## Fe3Pt2Pd3 (space group P-4m2, #115)
DFT (r2SCAN) results
near-Fermi-level density of states (DOS, window half-width ≈ 0.2 eV): 0.707 states/eV per atom
electron spin polarization in an energy window around EF: -55.84 %
highest spin moment of any atom: 3.321 Bohr magnetons